missing arsenic atom near the interface of In0.5Al0.5As coherently grown on In0.5Ga0.5As(001), 9.5 Å into In0.5Ga0.5As from interface 2, local environment 2 Ga + 2 In by DFT (r2SCAN) (remark: one site in one model; not converged with the cell's size; the same calculation in HSE06 missed its lab check) → effective U for charge state 0 -0.05 eV, effective U for charge state -1 0.41 eV
oxygen vacancy near the a-La2O3/a-HfO2 interface, 4.1 Å from interface 2 in a-HfO2, coordinated by 3 Hf by HISS (remark: one site in one model; a nearby site is lower; a lower state of another sort isn't counted; a lower structure may be missing; the same calculation in HSE06 missed its lab check) → effective U for charge state +1 0.32 eV
C on Si's site near the interface of SiO2 on 4H-SiC(11-20), 2.0 Å into the amorphous SiO2 from interface 2, at a site bonded to 1 C + 3 O by hybrid DFT (HSE06) (remark: one site in one model; includes a wider rearrangement of the stack; its depth differs with its charge; this method missed its lab check) → effective U for charge state +1 1.47 eV
a Si vacancy near the interface of SiO2 on Si0.75Ge0.25(110) strained to Si, 6.5 Å into the Si0.75Ge0.25 from interface 2, at a site bonded to 2 Ge + 2 Si by DFT (r2SCAN) (remark: one site in one model; the same calculation in HSE06 missed its lab check) → effective U for charge state +1 0.13 eV, effective U for charge state 0 0.68 eV
near-interface Al vacancy in Al2O3/Al0.25Ga0.75N(0001), Al0.25Ga0.75N (0001) Ga-face against Al2O3, interface 1, 0.8 Å into Al0.25Ga0.75N, site bonded to 3 N + 1 O by HISS (remark: one site in one model; includes a wider rearrangement of the stack; not converged with the cell's size; a broken-symmetry spin state; the same calculation in HSE06 missed its lab check) → effective U for charge state +1 0.64 eV, effective U for charge state 0 -1.01 eV
a Si vacancy near the interface of SiO2 on relaxed Si0.25Ge0.75(001), 8.0 Å into the Si0.25Ge0.75 from interface 1, at a site bonded to 3 Ge + 1 Si by hybrid DFT (HSE06) (remark: one site in one model; includes a wider rearrangement of the stack; the carrier is trapped on other atoms nearby; not converged with the cell's size; this method missed its lab check) → effective U for charge state 0 0.32 eV
vacant O site near the interface of the Hf0.5Zr0.5O2/SiO2 stack on the (001) face of Si, 0.2 Å into the Si from interface 4, the lower (001) face of Si against SiO2, at a site bonded to 2 Si by hybrid DFT (HSE06) (remark: one site in one model; this method missed its lab check) → effective U for charge state -1 -1.33 eV
O interstitial near the amorphous HfO2/amorphous InGaZn4O7 interface, depth of 1.0 Å in amorphous InGaZn4O7 from interface 2, 2 O neighbor(s) in charge state +2, 2 Hf and 1 Zn neighbor(s) in charge state -2 by TASK (remark: one site in one model; the defect moves or rebonds away from this site; not converged with the cell's size; its depth differs with its charge; the same calculation in HSE06 missed its lab check) → effective U for charge state 0 1.76 eV
O interstitial near the amorphous HfO2/amorphous Al2O3 interface, 3.1 Å from interface 1 in a-HfO2, coordinated by 2 Hf and 1 O in the +2 charge state and by 3 Hf in the -2 charge state by HISS (remark: one site in one model; includes a wider rearrangement of the stack; the defect moves or rebonds away from this site; not converged with the cell's size; the same calculation in HSE06 missed its lab check) → effective U for charge state +1 -0.39 eV, effective U for charge state 0 1.45 eV, effective U for charge state -1 -0.89 eV
missing nitrogen atom near the interface of Al0.5Ga0.5N coherently grown on GaN(0001), 3.6 Å into the GaN from interface 2 (N-face (000-1) GaN against Al0.5Ga0.5N), site bonded to 4 Ga by hybrid DFT (HSE06) (remark: one site in one model; this method missed its lab check) → effective U for charge state +2 -0.12 eV, effective U for charge state +1 2.68 eV, effective U for charge state 0 0.06 eV
an Al vacancy near the interface of SiO2 on the polar faces of Al0.25Ga0.75N, 0.6 Å into the Al0.25Ga0.75N from interface 1, the metal face, (0001), of Al0.25Ga0.75N against SiO2, at a site bonded to 3 N + 1 O by hybrid DFT (HSE06) (remark: one site in one model; the defect moves or rebonds away from this site; includes a wider rearrangement of the stack; not converged with the cell's size; this method missed its lab check) → effective U for charge state +3 1.21 eV
As vacancy in the interface region of Al2O3 on As-terminated In0.5Ga0.5As(001), d = 3.8 Å from interface 1 on the In0.5Ga0.5As side, upper In0.5Ga0.5As (001) face with As termination contacting Al2O3, 2×Ga + 2×In coordination by TASK (remark: one site in one model; includes a wider rearrangement of the stack; the same calculation in HSE06 missed its lab check) → effective U for charge state +2 -0.84 eV, effective U for charge state +1 1.46 eV
H interstitial near the Ge(111) interface with GeO2, 2.2 Å from interface 1 in a-GeO2, bonded to 1 O for q = +1 and to 1 O for q = -1 by TASK (remark: one site in one model; the H stays a proton, with its electrons on the stack's own atoms; the same calculation in HSE06 missed its lab check) → effective U for charge state 0 -0.25 eV
P-for-In substitution near the interface of pseudomorphic In0.5Ga0.5As on InP(001), depth 3.8 Å in InP from interface 1, 4 P nearest neighbours by hybrid DFT (HSE06) (remark: one site in one model; this method missed its lab check) → effective U for charge state +1 0.10 eV, effective U for charge state 0 0.73 eV
O at an interstitial site in amorphous In-Ga oxide (In:Ga = 1:1 at. ratio), site whose q = 0 relaxed structure is a peroxide, cation distances 2.00 Å (Ga) and 2.16 Å (In) for one O, 2.22, 2.34 and 2.53 Å (all In) for the other by HISS (remark: a learned potential made the glass; not checked against measurements, and a related check on crystals missed; a single hole may be bound too weakly; one site in one model; includes a lasting rearrangement of the glass) → effective correlation energy U -1.40 eV
C interstitial near the amorphous Al2O3/amorphous InGaZn4O7 interface, 3.5 Å into the amorphous InGaZn4O7 from interface 2, bonded to 3 O at charge +4, bonded to 1 In + 2 O at charge +2 by TASK (remark: one site in one model; includes a wider rearrangement of the stack; not converged with the cell's size; the same calculation in HSE06 missed its lab check) → effective U for charge state +3 -2.69 eV
a Ga vacancy near the interface of Si3N4 on the polar faces of Al0.25Ga0.75N, 3.9 Å into the Al0.25Ga0.75N from interface 2, the N face, (000-1), of Al0.25Ga0.75N against Si3N4, at a site bonded to 4 N by hybrid DFT (HSE06) (remark: one site in one model; a nearby site is lower; a lower state of another sort isn't counted; this method missed its lab check) → effective U for charge state 0 0.59 eV
O interstitial near the amorphous HfO2/amorphous InGa3Zn2O8 interface, 0.3 Å into amorphous InGa3Zn2O8 from interface 1, bonded to 1 O + 2 Zn at charge +1 and to 2 Hf + 2 Zn at charge -2 by DFT (r2SCAN) (remark: one site in one model; includes a wider rearrangement of the stack; the same calculation in HSE06 missed its lab check) → effective U for charge state -1 -0.68 eV
interstitial O near the interface of amorphous HfO2 on amorphous In3GaZn2O8, 4.3 Å into the amorphous In3GaZn2O8 from interface 2, bonded to 2 In + 2 Zn at charge +2, bonded to 3 In + 1 Zn at charge -2 by hybrid DFT (HSE06) (remark: one site in one model; includes a wider rearrangement of the stack; not converged with the cell's size; this method missed its lab check) → effective U for charge state -1 -0.94 eV
O interstitial near the amorphous HfO2/amorphous In2O3 interface, interface 1, 2.4 Å into a-HfO2, bonds to 1 Hf + 2 O (q = +2) and to 2 Hf + 2 In (q = -2) by DFT (r2SCAN) (remark: one site in one model; the defect moves or rebonds away from this site; the same calculation in HSE06 missed its lab check) → effective U for charge state 0 0.83 eV, effective U for charge state -1 -0.58 eV
one N atom replacing one O atom in amorphous In-Ga-Zn oxide (In:Ga:Zn atomic ratio 3:1:2), first coordination shell of the O site before defect formation: Zn 1.93 Å, In 2.17 Å, Zn 2.22 Å, In 2.26 Å by DFT (r2SCAN) (remark: a learned potential made the glass; not checked against measurements, and a related check on crystals missed; a single hole may be bound too weakly; one site in one model; includes a lasting rearrangement of the glass) → effective correlation energy U 0.28 eV
H interstitial near the Ge(001) interface with HfO2, 0.1 Å into the Ge from interface 2, the lower (001) face of Ge against HfO2, bonded to 1 O at charge +1, bonded to 1 O at charge -1 by HISS (remark: one site in one model; includes a wider rearrangement of the stack; the H stays a proton, with its electrons on the stack's own atoms; its depth differs with its charge; the same calculation in HSE06 missed its lab check) → effective U for charge state 0 -2.26 eV
N on O's site in amorphous Ga-Zn oxide (Ga:Zn = 5:1), at an O site originally bonded to Ga at 1.84 Å, Ga at 1.86 Å, Ga at 2.01 Å by HISS (remark: a learned potential made the glass; not checked against measurements, and a related check on crystals missed; a single hole may be bound too weakly; one site in one model; may include the glass's own relaxation; includes a lasting rearrangement of the glass) → effective correlation energy U 1.10 eV
vacant Ge site near the boundary between Al2O3 and a Ge(001) substrate, in Ge, 3.3 Å from interface 1 (upper Ge(001) face in contact with Al2O3), site coordinated by 4 Ge by hybrid DFT (HSE06) (remark: one site in one model; includes a wider rearrangement of the stack; the defect moves or rebonds away from this site; its rebonding leaves an atom further out short of a bond; not converged with the cell's size; a charge may be bound only by the small cell; this method missed its lab check) → effective U for charge state 0 0.72 eV, effective U for charge state -1 0.09 eV
near-interface Ge vacancy in SiO2/Si0.5Ge0.5(001) (Si0.5Ge0.5 pseudomorphic to Si), 4.9 Å into Si0.5Ge0.5 from interface 1, local environment 2 Ge + 2 Si by hybrid DFT (HSE06) (remark: one site in one model; this method missed its lab check) → effective U for charge state 0 0.46 eV
interstitial H near the HfO2/In-terminated InAs(001) interface, 6.2 Å into the InAs from interface 1, the upper cation-terminated (001) face of InAs against HfO2, bonded to 1 As at charge +1, bonded to 1 In at charge -1 by HISS (remark: one site in one model; its depth differs with its charge; the same calculation in HSE06 missed its lab check) → effective U for charge state 0 -0.70 eV
Ga vacancy near the HfO2/GaN(0001) interface, d = 1.6 Å from interface 2 into GaN, (000-1) N-face of GaN abutting HfO2, NN: 4 N by DFT (r2SCAN) (remark: one site in one model; includes a wider rearrangement of the stack; not converged with the cell's size; the same calculation in HSE06 missed its lab check) → effective U for charge state +2 0.59 eV, effective U for charge state +1 0.39 eV, effective U for charge state 0 0.50 eV, effective U for charge state -1 0.58 eV, effective U for charge state -2 -1.33 eV
V_N near the Si2N2O/Si(001) interface, 1.4 Å from interface 1 in a-Si2N2O, coordinated by 3 Si by TASK (remark: one site in one model; includes a wider rearrangement of the stack; the same calculation in HSE06 missed its lab check) → effective U for charge state 0 -0.84 eV
near-interface O interstitial in the o-Hf0.5Zr0.5O2(100)/a-Al2O3 stack, 4.7 Å into the orthorhombic Hf0.5Zr0.5O2 from interface 2, bonded to 1 Hf + 2 Zr at charge 0, bonded to 2 Hf + 2 Zr at charge -2 by hybrid DFT (HSE06) (remark: one site in one model; the defect moves or rebonds away from this site; its depth differs with its charge; this method missed its lab check) → effective U for charge state -1 -1.06 eV
O vacancy near the interface of a nitrogen-treated SiO2 layer on Si(001), 2.7 Å from interface 1 in a-SiO2, coordinated by 2 Si by TASK (remark: one site in one model; the same calculation in HSE06 missed its lab check) → effective U for charge state +1 -0.34 eV
O interstitial near the m-HfO2(001)/a-SiO2 interface, distance to interface 1 = 5.5 Å, in a-SiO2, CN(O) = 1 at q = +2, CN(Si) = 2 at q = -2 by hybrid DFT (HSE06) (remark: one site in one model; includes a wider rearrangement of the stack; the defect moves or rebonds away from this site; its depth differs with its charge; this method missed its lab check) → effective U for charge state +1 -0.84 eV, effective U for charge state 0 1.75 eV
missing aluminum atom near the interface of Al0.25Ga0.75N coherently grown on GaN(0001), 1.6 Å into Al0.25Ga0.75N from interface 1, Ga-face (0001) GaN against Al0.25Ga0.75N, site bonded to 4 N by DFT (r2SCAN) (remark: one site in one model; the same calculation in HSE06 missed its lab check) → effective U for charge state -1 0.37 eV, effective U for charge state -2 0.32 eV